{"formula": "methylated a-SiO2 slab modeling SiOCH, bearing 2.8 Si-CH3 groups and 1.4 OH groups per nm²", "case": "reaction [C2H3O2]* + Ru(EtCp)(dmpd) → dmpd* + [C2H3O2]Ru(EtCp) (Ru(EtCp)(dmpd) = (2,4-dimethylpentadienyl)(ethylcyclopentadienyl)ruthenium) at a full inhibitor layer of acetic acid (bound by AcOH + OH* → C2H3O2* + H2O; 0.7 per nm²), cell footprint 1.45 nm²", "xc": "r²SCAN+rVV10", "remark": "not checked against measurements; a higher saddle may lie on the way; from a constrained structure, not a true saddle; one patch of a glass that a learned potential made; the slab may have a lower form", "apparent activation energy relative to the separated reactants [eV]": 3.39, "barrier height measured from the adsorbed state [eV]": 4.06}
{"formula": "bilayer of a-La2O3 on top of a-SiO2", "case": "O atom (bonded to 4 La at 2.35 to 2.65 Å; 5.6 Å into the amorphous La2O3 from the interface) in a stack", "xc": "r²SCAN ΔSCF on HSE06 geometries", "remark": "atoms' shifts narrowly missed their lab check; one small model of the interface", "ΔE_B(O 1s) referenced to the average line position inside the a-La2O3 layer [eV]": 0.00}